* third intermediate in the aqueous cleavage of the Si-N bond of Si(NH2)3-NHSi(CH3)3 (a cluster model of SiCN) by water, 3 further explicit waters, in pure water, associative path; at this point: adduct: ωB97M-V/SMD//B3LYP-D4 Wiberg bond index of the Si–N bond to the leaving group 0.40, intrinsic atomic orbital (IAO) charge on the Si center 1.70 e, IAO partial charge of the leaving nitrogen atom -0.91 e, bond order (Wiberg) of the new Si–O linkage 0.88